Simulation summary

Calculations on IBrCl2 (space group P-1) (at 4 GPa) with HSE06+D3 yield a calculated smallest direct gap of 2.398 eV.
With WC, we obtain for ordered Ga0.5Al0.5Sb (space group P3m1) (+2% uniaxial strain along [0001]) an energy relative to the unstrained cell of 3.564 meV/atom and a uniaxial stress, positive in tension of 1.971 GPa.
Calculations on rock-salt gallium mononitride (space group Fm-3m) (+4.5% biaxial strain in the (110) plane, other dimensions held) with GFN1-xTB (tight binding) yield an energy relative to the unstrained cell of 30.44 meV/atom and a mean in-plane stress, positive in tension of 9.315 GPa.
In the lab, SnO2 (rutile, P42/mnm) shows a formation enthalpy of -138.8 kcal/mol. Calculations on SnO2 (space group P3221) with DFT-LDA (remark: doubtful: it includes the strain energy of another functional's geometry) yield an energy of formation of -1.61 eV per atom.
Calculations on 1T-hafnium(IV) sulfide (at 4 GPa) with r²SCAN+D3(BJ) yield a volume of 20.3 Å³ per atom.
Calculations on ZnAgPd2 (space group Fm-3m) (at 16 GPa) with r2SCAN meta-GGA yield a lattice constant a of 6.045 Å, a density of 11.61 g/cm³ and a mean distance to the nearest neighbour of 2.618 Å.
With PET-OMat-S (machine-learned potential), we obtain for ZnPdZrMg (space group F-43m) a lowest optical phonon at the zone centre (negative if imaginary) of 100.9 cm⁻¹.
With DFT (PBEsol), we obtain for ThCaRb2O4 (space group P2/m) (+1.2% biaxial strain in the (010) plane) a calculated band gap of 3.08 eV.
Calculations on Zr4CN (space group Cmmm) with HSEsol yield a volume of 16.2 Å³ per atom.
Calculations on ZnAu2SiTe4 (space group I-42m) with PET-OMAD-S (machine-learned potential) yield an energy of formation of -0.04 eV per atom.
Calculations on CoNb2Ti (space group Imm2) with DFT (PBEsol) (remark: without LO-TO splitting) yield a top optical phonon of 287 cm⁻¹.
With SevenNet-0 (machine-learned potential), we obtain for AlMg3N3 (space group P4/mmm) (remark: without LO-TO splitting) a top optical phonon of 865 cm⁻¹.